CaPdP (P6_3/mmc) ((10-10) biaxial strain, ε = +2%) was studied in WC, where its calculated band gap equals 0.00 eV.
Mg3Y3Hg3TlIn2 (Imm2) (shear strain of +2.25% between the [010] and [001] directions) was studied in HSE06, where its calculated band gap equals 0.00 eV.
RhPt5Ag4 (P4/mmm) was studied in LDA, where its calculated band gap equals 0.00 eV.
Within PBEsol, TiMoCo6 (P-6m2) is found to have a calculated band gap of 0.00 eV.